First-principles data

We ran r²SCAN+rVV10 on a film of ZnS(100) [F-43m] on SiO₂(001) [P4₁2₁2] and found that its shortest interatomic distance across the interface is 1.87 Å.